According to DFT-PBEsol, the band of the bend of OH bonded to Si (mixed with the Si-O stretch of OH bonded to Si; motion of the slab's own bonds; the higher in wavenumber of 2 such; one mode per cell) at the reacting site after the step O-H* + MoOCl4 → O-MoOCl3* + HCl on SiO2(101) (α-cristobalite, 4.9 single silanols/nm²) (supercell cross-section 1.6 nm²) (remark: such values missed their lab check in r2SCAN+rVV10; the product may have lower forms) has a harmonic normal-mode frequency of 942 cm^-1.